{"formula": "product complex (PC) for the ligand exchange WCl6(g) + Al(C2H5)3(g) → W(C2H5)Cl5(g) + Al(C2H5)2Cl(g)", "case": "singlet state", "xc": "r2SCAN-D4//ωB97X-D3(BJ)", "remark": "not checked against measurements", "enthalpy change from the free reactants at 298 K [kJ/mol]": -121.2}
{"formula": "amorphous InGaZnO4", "case": "O atom (neighbours Zn at 1.98 Å (which has 4 O), In at 2.19 Å (6 O), In at 2.23 Å (5 O), In at 2.24 Å (6 O); 2.63 Å from the defect) at an O vacancy holding one H (charge +1; as H on metal; the missing O was bonded to 2 In and 2 Zn; nearest metals Zn at 1.9 Å, In at 2.0 Å, In at 2.4 Å, Zn at 2.5 Å and Zn at 3.8 Å)", "xc": "r²SCAN", "remark": "such values missed their lab check; a learned potential made the glass", "electric quadrupole coupling constant C_Q of the O-17 nucleus [MHz]": -1.59, "asymmetry parameter of the nuclear quadrupole interaction": 0.66}
{"formula": "gas-phase dissociative electron attachment e⁻ + SiH2(OEt)2 → SiH(OEt)2 + H⁻", "xc": "ωB97M-V//ωB97X-D3(BJ)", "remark": "not checked against measurements", "thermochemical reaction threshold ΔE(0 K) [eV]": 3.31}
{"formula": "non-crystalline SiO2 with 4.1 surface OH groups per square nanometer", "case": "reaction O-H* + Ru(C6H6)(chd) → O-Ru(C6H6)(chd·H)* (Ru(C6H6)(chd) = (benzene)(1,3-cyclohexadiene)ruthenium) at a full inhibitor layer of acetic acid (bound by AcOH + OH* → C2H3O2* + H2O; 3.4 per nm²), A = 1.45 nm², P = 10 Pa", "xc": "transition-state theory on rev-vdW-DF2//r2SCAN+rVV10", "remark": "not checked against measurements; a spectator ligand has slipped on or left its metal; one patch of a glass that a learned potential made; the slab has a lower form; with estimated vibrations", "kB T² d ln k/dT for the reaction from the adsorbed state at 250 °C [eV]": 2.55, "log10 of the rate constant from the adsorbed state in s⁻¹ at 250 °C": -12.0, "log10 of the rate constant of the reverse reaction in s⁻¹ at 250 °C": 3.1, "log10 of the one-way (forward) rate per site in s⁻¹ at 250 °C, with no reverse reaction": -20.5}
{"formula": "polar o-Hf0.5Zr0.5O2 co-doped on the cation sublattice with Sc (12.5%) and Ta (12.5%)", "case": "cell and ions relaxed to zero stress, single Hf12Zr12Sc4Ta4O64 SQS cell, single-domain state, 1 along the long axis, 3 along P measured from the fluorite phase", "xc": "r²SCAN", "remark": "not checked against measurements", "d33 piezoelectric coefficient [pm/V]": -1.7, "d31 piezoelectric coefficient [pm/V]": -5.7, "d32 piezoelectric coefficient [pm/V]": -2.1, "d15 piezoelectric coefficient [pm/V]": -4.9, "d24 piezoelectric coefficient [pm/V]": 7.2, "thin-film piezoelectric coefficient d33,f along c, substrate-clamped [pm/V]": -3.73}
{"formula": "gas-phase reaction TiCl3(OiPr) → TiHCl3 + Me2CO", "xc": "PBE0-D3(BJ)", "remark": "not checked against measurements", "heat of reaction at 298 K (ΔH, negative if exothermic) [kJ/mol]": 248.7, "entropy of reaction at 298 K and 1 bar [J/(mol K)]": 173}
{"formula": "amorphous oxide of Ga and Zn in the atomic ratio 5:1", "case": "O atom (neighbours Ga at 1.81 Å (which has 4 O), Ga at 1.84 Å (4 O), Zn at 2.12 Å (5 O); 2.68 Å from the defect) at an O vacancy holding one H (charge +1; as H on metal; the missing O was bonded to 3 Ga; nearest metals Ga at 2.0 Å, Ga at 2.4 Å, Ga at 2.5 Å, Ga at 3.1 Å and Zn at 3.5 Å)", "xc": "r²SCAN", "remark": "such values missed their lab check; a learned potential made the glass", "electric quadrupole coupling constant C_Q of the O-17 nucleus [MHz]": 5.18, "asymmetry parameter of the nuclear quadrupole interaction": 0.64}
{"formula": "amorphous oxide of In and Zn in the atomic ratio 1:1", "case": "O atom (bonded to 1 In and 2 Zn; 3.50 Å from the defect) at interstitial H (charge -1; as H on metal; nearest metals Zn at 1.7 Å, In at 1.8 Å, In at 3.1 Å, Zn at 3.1 Å and In at 3.3 Å)", "xc": "HSE06 on r2SCAN geometries", "remark": "such values missed their lab check; a learned potential made the glass; usually not the lowest form at this charge; includes a lasting rearrangement of the glass", "electric quadrupole coupling constant C_Q of the O-17 nucleus [MHz]": 4.52}